Compound & Space group & Case & Theory & Result \\
\hline
orthorhombic La$_2$Ti$_2$O$_7$ & Cmc2$_1$ & - & r²SCAN+U & magnetic moment per atom 0.00 μB/atom \\
Ta$_4$Pt$_2$C$_3$ & P$\bar{3}$m1 & rich: C & r²SCAN & γ (most stable face and termination, C-rich limit) 1.29 J/m^2; WF of the most easily formed facet in its most stable termination at the carbon-rich chemical potential limit 4.39 eV \\
Zr$_2$O$_3$Se (10$\bar{1}$) surface & P2$_1$ & - & r²SCAN & E$_{vac}$ − E$_{VBM}$ 5.97 eV \\
Zr$_3$Ti$_6$SbO$_{20}$ & P1 & neutral vacancy on the titanium sublattice & r²SCAN & net moment change per monovacancy (ΔM$_{vac}$) 0.00 Bohr magnetons \\
Rb$_{12}$SiTe$_3$F$_{10}$ & Im$\bar{3}$m & - & HSE06 & computed smallest direct band-gap energy E$_g$,dir 3.21 eV; computed electronic band gap E$_g$ with SOC included 2.98 eV; density 3.85 g/cc; formation energy ΔE$_{cp}$ relative to the most competing phases 9 meV per atom \\
Pr7Ni3 & P63mc & - & r²SCAN & K$_0$ 47 GPa \\
Ti9O17 & P-1 & - & r²SCAN+U & G 98 GPa; Young's modulus E 254 GPa \\
V$_3$Mo$_2$O$_{12}$ & Pbcn & - & r²SCAN & magnetic moment per atom 0.18 μB/atom \\